Calculated properties

Crystal; System; Functional; Remark; Shortest C–Mo distance between the molecule and the surface (C in the molecule, Mo in the surface) [Å]; z-position of the precursor Mo relative to the top heavy atom of the undisturbed layer [Å]; net QTAIM (Bader) charge of the adsorbed species [e]
bare Mo(110); "Mo(CO)6 adsorbed on a full inhibitor layer of ethanol (bound by EtOH → C2H5O* + ½ H2; 5.9 per nm²), less one molecule per cell,, 1.54 nm² cell"; r²SCAN+rVV10; "the adsorbed molecule has taken so much charge that it has all but reacted; the inhibitors move aside, over an unknown barrier; the reference layer relaxed to a lower form"; 2.05; -1.2; -3.94